amorphous Ga-Zn oxide (Ga:Zn = 2:1), Ga atom (bonded to 5 O; 3.46 Å from the defect) at an O vacancy holding two H (charge 0; as two H on metals; the missing O was bonded to 2 Ga and 2 Zn; nearest metals Zn at 1.7 Å, Ga at 2.0 Å, Ga at 2.2 Å, Zn at 2.4 Å and Zn at 3.5 Å) by LAK on r2SCAN geometries (remark: such values missed their lab check; a learned potential made the glass) → ⁷¹Ga C_Q -7.9 MHz
amorphous multicomponent oxide with In, Ga and Zn cations in a mole ratio of 1:4:1, Ga atom (with a share of the trapped electrons; neighbours O at 1.87, 1.89 and 1.90 Å; nearest metal Ga at 2.59 Å; 1.54 Å from the defect) at an O vacancy (charge 0; the missing O was bonded to 2 Ga and 1 Zn; nearest metals Ga at 1.5 Å, Ga at 1.6 Å, Zn at 2.2 Å, Zn at 3.6 Å and Zn at 3.6 Å) by r²SCAN (remark: such values missed their lab check; a learned potential made the glass) → ⁷¹Ga C_Q 19.2 MHz, EFG tensor asymmetry 0.62
amorphous gallium zinc oxide with an atomic Ga:Zn ratio of 1:1, Ga atom (bonded to 5 O; 3.75 Å from the defect) at an O vacancy with one H 2.5 Å away (charge -1; as H on metal; the missing O was bonded to 1 Ga and 2 Zn; the metals nearest to the vacant site are Ga at 1.6 Å, Zn at 1.7 Å, Zn at 2.2 Å, Ga at 2.9 Å and Ga at 3.3 Å) by LAK on r2SCAN geometries (remark: such values missed their lab check; a learned potential made the glass; metals trap two of the electrons) → ⁷¹Ga C_Q -20.0 MHz
amorphous Ga2O3, Ga atom (bonded to 4 O; 3.37 Å from the defect) at an O vacancy (charge 0; the missing O was bonded to 3 Ga; nearest metals Ga at 1.4 Å, Ga at 1.7 Å, Ga at 2.5 Å, Ga at 3.3 Å and Ga at 3.4 Å) by LAK on r2SCAN geometries (remark: such values missed their lab check; a learned potential made the glass) → ⁷¹Ga C_Q 20.5 MHz
amorphous indium gallium oxide with an atomic In:Ga ratio of 1:2, Ga atom (with a share of the trapped electrons; neighbours O at 1.86, 1.88 and 1.90 Å; nearest metal In at 2.50 Å; 2.56 Å from the defect) at interstitial H (charge -1; as a hydroxyl; nearest metals Ga at 2.3 Å, Ga at 2.4 Å, Ga at 2.6 Å, Ga at 3.0 Å and In at 3.3 Å) by HSE06 on r2SCAN geometries (remark: such values missed their lab check; a learned potential made the glass; metals trap two of the electrons, and in HSE06 such forms are almost never as stable as charge +1) → ⁷¹Ga C_Q 14.2 MHz, EFG tensor asymmetry 0.80